Simulation summary

compound; symmetry; system; experimental value; theory; remark; result
PtCoSi2; P4mm; -; -; PET-OMat-S (machine-learned potential); without LO-TO splitting; highest phonon wavenumber at q = 0 (without LO–TO splitting) 389 cm^-1
SbNiO2F2; C2/c; -; -; PBE+U; -; "lattice parameter a 11.60 Å; lattice constant b 5.014 Å; c-axis lattice parameter 5.614 Å; angle between the a and c axes of the conventional cell 96.10 degrees"
NbS2; -; sheet, +6% equibiaxial in-plane strain; -; GFN1-xTB (tight binding); -; lowest zone-center optical phonon frequency (negative if imaginary) 139.9 cm^-1
Zn2SnMgO4; P-42m; -; -; PBE0@PBE; -; calculated band gap 2.06 eV
Sn3CdO4; P4mm; -; -; rVV10; doubtful: the cell is unstable against strain in DFT; "elastic stiffness coefficient c11 67.80 GPa; elastic stiffness coefficient c12 67.86 GPa; elastic stiffness coefficient c13 15.83 GPa; elastic stiffness coefficient c33 27.72 GPa; elastic stiffness coefficient c44 -35.23 GPa"
RuTiSr2O6; I4/m; -; -; MACE-MPA-0 (machine-learned potential); -; "elastic stiffness coefficient c11 236.1 GPa; elastic stiffness coefficient c12 107.2 GPa; elastic stiffness coefficient c13 117.5 GPa; elastic stiffness coefficient c33 257.5 GPa; elastic stiffness coefficient c44 -48.33 GPa"
VWTa4C6; P3m1; -; -; PBE; -; enthalpy of formation -0.47 eV/atom
Bi2SbS3; P-3m1; -; -; revTPSS; -; DOS within ~0.2 eV of EF 0.517 states/eV per atom
Nb2CIn MAX phase; P6_3/mmc; -; density = 8.29 g/cm³ (X-ray diffraction), a = 3.17, c = 14.37 Å; r2SCAN; -; "density ρ 8.201 g/cm3; average nearest-neighbor distance 2.401 Å; lattice parameter a 3.181 Å; c-axis lattice parameter 14.45 Å; ⟨d⟩ from the In site to its 12 NNs 3.110 Å"
AlGa2N3; Cc; -; -; PBE; -; electron effective mass m* 0.21 m_e
ordered Hf0.75Zr0.25O2; P-4m2; under biaxial strain of +1.2% in the (001) plane; -; GW (G0W0@PBE); -; calculated band gap 5.74 eV
ordered In1.5Al0.5O3; R3; -; -; MACE-MPA-0 (machine-learned potential); without LO-TO splitting; highest phonon wavenumber at q = 0 (without LO–TO splitting) 607 cm^-1
Hf3PtS8; R-3m; -; -; PET-MAD-S 1.6 (machine-learned potential); -; B0 46 GPa
Sb2Se2Te; R-3m; under biaxial strain of +1% in the (0001) plane; -; PBE+D3; -; "energy difference ΔE with respect to the unstrained lattice 1.429 meV/atom; average in-plane stress (tensile positive) 0.783 GPa"
Zr2CSi; Pmm2; -; -; PBE; -; enthalpy of formation -0.34 eV/atom
HgZnSnS4; I-4; -4.5% uniaxial strain along [110], other dimensions held; -; PBEsol; -; "average nearest-neighbor distance 2.357 Å; minimum first-shell distance around Sn 2.411 Å; maximum distance from Sn to its first-shell neighbors 2.413 Å"